DFT results

At the r²SCAN level, LaPd2Si3 (I4/mmm) shows a Si–Si nearest-neighbor distance of 2.33 Å, a closest Pd–Si contact distance of 2.42 Å and a closest La–Si contact distance of 3.21 Å.
At the r2SCAN+rVV10 level, Fr2ErAgBr6 (Fm-3m) shows a closest Er–Br contact distance of 2.75 Å, a closest Ag–Br contact distance of 2.83 Å and a closest Fr–Br contact distance of 3.94 Å.